According to PBEsol ΔSCF on r2SCAN+rVV10 geometries, a C atom (in a molecule with no bond to the surface; bonded to H, 2 C and Ru; one of 10 alike) of intact adsorbed RuCp2 on OH-terminated amorphous InGaZnO4 (6.9 OH nm⁻²) (coverage 0.86 × 10¹⁴ cm⁻²) (remark: its lab check passed, but had no case like this; one small patch, and a learned potential made the glass; the surface is metastable, as it has a lower form) has a C 1s binding energy (referenced to the vacuum level of the adsorbate-free surface, calibrated to one measured line) of 289.66 eV.